First-principles data

a ZnMgO2(11-20) slab in R3m (6.5 Å film) was studied in SevenNet-0 (machine-learned potential), where its γ_surf equals 1.1 J/m^2. Within DFT-PBEsol, a neutral Zn vacancy (site 3 of 6) in Cd2Zn6S7Se in P3m1 (48-atom cell, from the pure elements) is found to have a defect formation enthalpy ΔH_f of 4.0 eV. Ta2TiC3 in I4/mmm was studied in PET-MAD-S 1.6 (machine-learned potential), where its mean atomic volume equals 11 Å³ per atom. a ZnCu2(100) slab in I4/mmm (6.6 Å film) was studied in PET-OMat-S (machine-learned potential), where its γ_surf equals 1.5 J/m^2.